DFT results

a-SiO₂ functionalized with OH at 4.1 groups/nm², O atom (in Cl4HOSi2; bonded to H and Si; donating an H bond to O) of the adsorbed product of the step O-Si(SiCl3)Cl2* + H2O → O-Si(SiCl3)Cl(OH)* + HCl (earlier: Si2Cl6 binds at O-H and loses Cl as HCl; SiCl3 = trichlorosilyl), coverage = 0.69/nm2 by r²SCAN+rVV10 (remark: one small patch, and a learned potential made the glass; the surface is metastable, as it has a lower form; the product may have lower forms) => bond length O-H 0.98 Å, bond length O-Si 1.61 Å, hydrogen-bond length from H to its acceptor (donated to O) 1.86 Å, height above the adsorbate-free surface's top heavy atom 1.0 Å
asymmetric 43.2° grain boundary (5 -8 4)/(-10 -2 1) (Σ35) in bcc Mo by r2SCAN meta-GGA => excess volume per area 0.22 Å, shortest Mo-Mo distance 2.44 Å
rs-MgO (16-f.u. supercell, 1 Mg replaced with Be), (001) film clamped to the lattice of TiN, space group Cm, pseudocubic axes a ≤ b by PBEsol on r²SCAN+rVV10 geometries (remark: not checked against measurements) => mean Born effective charge of Mg along a 1.97 e, mean Born effective charge of Mg along b 1.97 e, mean Born effective charge of Mg along c 1.96 e, mean Born effective charge of Be along a 2.00 e, mean Born effective charge of Be along b 2.00 e, mean Born effective charge of Be along c 2.05 e
beta-silicon carbide, nitrogen-on-carbon substitution, 1E20 defects/cc, defect charge +1, free-carrier scattering off by HSE06 (partly with r²SCAN force constants) + T-matrix and Boltzmann transport (remark: the same calculation in r2SCAN missed its lab check on dopants that give free carriers; the defect's scattering is probably a little low; the change in the bonds probably reaches beyond the atoms calculated) => lattice thermal conductivity at 300 K (with only the defect's force-constant change) 519 W/(m K)
clean W(110) surface, reaction Ru(EtCp)2 → Ru(EtCp)* + EtCp* (Ru(EtCp)2 = bis(ethylcyclopentadienyl)ruthenium) at a full inhibitor layer of trimethoxy(propyl)silane (bound by Si(nPr)(OMe)3 → SiC5H13O2* + CH2O* + ½ H2; 2.0 per nm²), 10 Pa gas pressure, 1.48 nm² cell by transition-state theory on r²SCAN+rVV10 (remark: not checked against measurements; a structure isn't fully relaxed; from a constrained structure, not a true saddle; includes a rearrangement of the surface; the final products' energy is unknown; the inhibitors move aside, over an unknown barrier; with estimated vibrations) => log10 of the net rate per site in s⁻¹, ignoring competing reactions (150 °C) -39.5, log10 of the net rate per site in s⁻¹, ignoring competing reactions (250 °C) -32.3, log10 of the net rate per site in s⁻¹, ignoring competing reactions (350 °C) -27.4
C₂H₆ on Si-terminated CoSi₂(111) by detailed balance with unit sticking on rev-vdW-DF2 (remark: this method missed its lab check on binding energies) => log10 of the desorption rate constant in s⁻¹ (200 °C) 12.0, log10 of the desorption rate constant in s⁻¹ (300 °C) 12.2, log10 of the desorption rate constant in s⁻¹ (400 °C) 12.3
Ir deposition on Ir(111) by thermal ALD with sequential exposures to the amidinate Ir(Me-amd)(CO)₂ and to O₂, doses: 10 Pa for 2 s then 100 Pa for 10 s, with 5 s purges, Me-amd: N,N'-dimethylacetamidinate by a mean-field microkinetic model on optB88-vdW//rev-vdW-DF2 (worse than guessing on published processes) (remark: this model missed its lab check; the model has no sink for the precursor's carbon, so any that stays limits growth; no growth of Ir, with solid IrO2 favoured; that may be false, as this functional puts deposition too far uphill; not yet steady) => net Ir growth per cycle (100 °C) 0.054 atoms/nm²
gaseous Au(PH3)⁺, cation of: (phosphine)gold by ωB97M-V//ωB97X-D3(BJ) => ground-state spin multiplicity 1
V_O with 2 added H near the a-Al₂O₃/a-InGa₃Zn₂O₈ interface, in the amorphous Al₂O₃, 0.4 Å away from interface 2 by HSE06 hybrid DFT (remark: one site in one model; includes a wider rearrangement of the stack; a lower structure may be missing; the passivant doesn't stay bonded at the defect; an unsure charge correction; not checked against measurements) => binding energy (positive if bound) relative to 2 free H atoms (Fermi level at the VBM of amorphous InGa3Zn2O8) 10.32 eV, binding energy (positive if bound) relative to 2 free H atoms (Fermi level at mid-gap of amorphous InGa3Zn2O8) 7.46 eV
dissociative electron attachment to gas-phase GeH₃(CF₃) yielding H⁻ and GeH₂(CF₃) by PBE0-D3(BJ)//ωB97X-D3(BJ) (remark: not checked against measurements) => thermochemical threshold energy at 0 K 2.91 eV
amorphous Al2O3 with 7.2 OH per nm², H2 adsorbed on a full inhibitor layer of trichloro(propyl)silane (bound by Si(nPr)Cl3 + H* → SiC3H7Cl2* + HCl; 2.7 per nm²), 1.11 nm² cell by r²SCAN+rVV10 (remark: this method missed its lab check on layers' densities and losses; one patch of a glass that a learned potential made; the slab has a lower form) => molecular adsorption energy (negative if bound) -0.12 eV
ZrF₃(OH)₂(H₂O)⁻ (aq), octahedral structure, 2S + 1 = 1 by B3LYP-D4/C-PCM with no outer waters => O-H bond length of the most positive H 0.971 Å, zero-point energy 137.1 kJ/mol, coordination number of Zr 6
second transition state in the aqueous cleavage of the Si-C bond of Si(OH)2F-CH2SiH3 (a cluster model of SiC or SiCO) by F⁻, 3 further explicit waters, etchant at 1 mol/L, associative path; at this point: Si-C breaks and H transfer by ωB97M-V/SMD//B3LYP-D4 => Si-C Wiberg bond order (bond to the leaving group) 0.17, intrinsic atomic orbital charge on the central Si 1.99 e, intrinsic atomic orbital charge on the leaving C -1.20 e
Al(N(CH₃)₂)3* + CuI* → Al(N(CH₃)₂)3I* + Cu* on the Al-terminated θ-CuAl₂(001) surface by rev-vdW-DF2 (remark: this method puts whole depositions too far uphill; the surface itself rearranges) => reaction energy (each species adsorbed separately) 0.10 eV
gaseous nPrSH, name: 1-propanethiol by CCSD(T)//ωB97X-D3(BJ) (remark: not checked against measurements; the ion is at best metastable) => adiabatic electron affinity (the anion is in loosely held pieces) -0.65 eV, anion vertical detachment energy (the anion is in loosely held pieces) 2.43 eV
P42/nmc-phase HfO₂ with 6.25% Si on the cation sublattice, dopants filling neighbouring cation planes one by one, the planes normal to the c axis of the polar phase, Hf₃₀Si₂O₆₄ supercell, zero stress by r²SCAN+rVV10 (remark: the tetragonal cell is distorted, and is tetragonal only on average) => density 10.159 g/cm³
SiO2 on Si(001), Si dangling bond (backed by three Si, a centre of the Pb family) near the interface, 0.9 Å into the Si from interface 1, total charge +1, reaction: Si-H + H in a bond of the channel → bare Si + H2 by r2SCAN meta-GGA (remark: one path at one site in one model; the H2 is bound to the site; may include a change elsewhere in the stack; the same calculation in HSE06 missed its lab check) => forward barrier 1.13 eV, reverse barrier 0.27 eV, reaction energy (final less initial state) 0.86 eV
low-density amorphous InGaZnO₄ (5.24 g/cm³), Ga atom (bonded to 4 O at 1.80 to 1.91 Å), no defects, quench #4 by r²SCAN with semicore states (remark: such values missed their lab check; a learned potential made the glass) => quadrupole coupling C_Q of ⁷¹Ga 19.9 MHz
aqueous [Ga(NO3)2(H2O)4]⁺, octahedral, singlet, ligand bound by 2 O; ligand, in any protonation state: nitrate by B3LYP-D4/C-PCM with no outer waters => O-H bond length of the most positive H 0.974 Å, zero-point energy 354.1 kJ/mol, coordination number of Ga 6
the reaction CH3OH* → CH2OH* + H* on Ru(10-15) precovered with 1.8 PhEt per nm², 1.69 nm² cell, PhEt: ethylbenzene by r²SCAN+rVV10//rev-vdW-DF2 (remark: the same calculation in rev-vdW-DF2 missed its lab check on clean surfaces' barriers; any barrier to entering the layer is left out) => energy of the transition state relative to the gas-phase reactant -0.31 eV
dissociation of adsorbed CH₃CH into adsorbed CH₃ and CH on Si-terminated hexagonal MoSi₂(101̄1) by r²SCAN+rVV10//rev-vdW-DF2 (remark: not checked against measurements) => reaction energy (each species adsorbed separately) -0.15 eV
the gas-phase reaction AlHI2 → AlI + HI by ωB97M(2)//PBE0-D3(BJ) (remark: the same calculation in ωB97M-V missed its lab check on main-group barriers) => activation enthalpy at 298 K (one step) 253.3 kJ/mol
gas-phase ion-pair formation e⁻ + Co(CO)(NO)(OH2) → Co(NO)(OH2)⁻ (as loosely held pieces) + CO⁺ + e⁻ by B2GP-PLYP-D3(BJ)//ωB97X-D3(BJ) (remark: not checked against measurements) => thermochemical threshold energy at 0 K 15.02 eV
heavily oxygen-doped GaN (P63mc, 2.78% of the nitrogen replaced, 1.2×10²¹ dopant atoms/cm³), periodic dopants in charge state q = 0, undoped lattice parameters from r2SCAN, w/o SOC by LAK on r²SCAN geometries (remark: the same calculation in HSE06 missed its lab check) => Fermi level above the valence band edge 3.814 eV, rise of the absorption edge 1.299 eV, optical effective mass of the electrons 0.466 m_e, unscreened plasma energy 1.90 eV